* N at the Σ11 (332) symmetric tilt grain boundary about [1-10] in bcc Mo, A = 0.93 nm² per solute: RPBE (remark: the same calculation in r2SCAN missed its lab check) segregation energy at the most stable site, relative to an interstitial site in bulk Mo (negative = favorable segregation) -2.09 eV